compound	case	method	normal stress at 0% strain [GPa]	normal stress at 3% strain [GPa]	normal stress at 6% strain [GPa]	normal stress at 9% strain [GPa]	normal stress at 12% strain [GPa]	normal stress at 12.75% strain [GPa]
fcc Cu Σ9 (221)/[1$\bar{1}$0] symmetric tilt GB with Te substituted for Cu	1 Te atom per 0.39 nm² of GB, loaded normal to the GB at 0 K, lateral dimensions fixed, 80-site bicrystal, minimum width 5.1 Å, GB spacing 12 Å, strain relative to the clean bicrystal length, tension positive	RPBE	-4.9	0.0	3.9	6.7	7.7	6.2